Calculated properties

r2SCAN predicts that NaCu$_4$Cd$_2$ZnGa$_4$(3 0 1) surface (space group P4/mbm, no. 127) has a WF of 4.1 eV. r2SCAN predicts that MnAg$_3$In$_2$(0001) surface (space group P-3m1, no. 164) has a WF of 3.9 eV. r2SCAN predicts that Co$_3$AlSi$_5$(3 1 0) surface (space group C2/c, no. 15) (spin polarization neglected) has a WF of 5.0 eV. r2SCAN predicts that Zr$_5$As$_3$O(10-12) surface (space group P6$_3$/mcm, no. 193) has a WF of 3.4 eV. r2SCAN gives PdAl$_2$(1 1 0) surface (space group I4/mmm, no. 139) a WF of 4.4 eV. r2SCAN+rVV10 gives K$_2$Hg(11-22) surface (space group P6$_3$/mmc, no. 194) a WF of 2.2 eV. r2SCAN predicts that the (11-3) surface of Hf2V2Si3 (space group P21/c) has a WF of 4.2 eV. r2SCAN+rVV10 gives Ba$_2$Bi$_{12}$Te$_{21}$(0001) surface (space group R-3, no. 148) a WF of 5.7 eV. r2SCAN gives Ta$_2$Co$_2$AlGe(1 1 0) surface (space group P-4m2, no. 115) a WF of 3.9 eV. r2SCAN predicts that Na$_3$Cu$_4$O$_8$(2 0 -1) surface (space group P-1, no. 2) has a WF of 5.7 eV. r2SCAN gives Mo$_3$Si$_4$(1 1 0) surface (space group I4/mmm, no. 139) a WF of 4.3 eV. r2SCAN predicts that LaNi$_2$Ir$_3$(21-32) surface (space group P6/mmm, no. 191) (spin polarization neglected) has a WF of 4.1 eV. r2SCAN gives Ti$_2$BN(0001) surface (space group P-3m1, no. 164) a WF of 4.6 eV. r2SCAN predicts that ZrRhGe(1 1 2) surface (space group Pnma, no. 62) has a WF of 4.3 eV. r2SCAN gives the (111) surface of TaBe (space group Cmcm) a WF of 4.8 eV. r2SCAN gives ZrSn$_2$(11-21) surface (space group P6$_2$22, no. 180) a WF of 4.1 eV.